- CuPN2 (space group I-42d), -2.4% uniaxial strain along [001]: DFT-PBEsol calculated Eg^dir 1.952 eV
- tetragonal Rb2ZnCl4 (space group I4/mmm): B3LYP calculated Eg^dir 5.287 eV